NaCl-type ZnTe
functional: LDA (VWN)
density of states within about 0.2 eV of the Fermi energy: 0.544 states/eV per atom
average Fermi velocity: 6.373 10⁵ m/s

Ti3Bi (Pm-3n, no. 223)
functional: HSE06 hybrid DFT
theoretical energy band gap: 0.00 eV
measured: Ti3Bi (phase not stated): band gap 0 eV (a metal, no gap)